Calculated properties

## Sr3Ca3Pt3AgAu2 (space group C2)
optPBE-vdW results
mean atomic volume: 26.6 A^3/atom